Simulation summary

magnesium difluoride (MgF<sub>2</sub>) (space group P4<sub>2</sub>/mnm, no. 136), (100) cleavage, rutile form, two fluorine-terminated surfaces, layer spacing at the cut 0.49 Å before cleavage by r2SCAN meta-GGA → surface broken bond density D<sub>b</sub> 14.3 per nm², longitudinal modulus along the plane normal 148 GPa
trisilicon tetranitride (Si<sub>3</sub>N<sub>4</sub>) (space group P6<sub>3</sub>/m, no. 176), (0001) cleavage, beta-Si<sub>3</sub>N<sub>4</sub> lattice, parted where the atomic layers are 1.45 Å apart, each half ending in a layer of Si and N by r2SCAN meta-GGA → surface broken bond density D<sub>b</sub> 12.0 per nm², longitudinal modulus along the plane normal 573 GPa
Au (space group Fm-3m), cleavage on the (111) plane, cut between atomic planes 2.38 Å apart by r2SCAN meta-GGA → surface broken bond density D<sub>b</sub> 40.7 per nm², longitudinal modulus along the plane normal 185 GPa
purple gold (AuAl<sub>2</sub>) (space group Fm-3m, no. 225), (100) cleavage, cubic fluorite, opposite faces terminated by Al and Au respectively, layer spacing 1.50 Å at the cleavage plane by r2SCAN meta-GGA → surface broken bond density D<sub>b</sub> 33.3 per nm², longitudinal modulus along the plane normal 156 GPa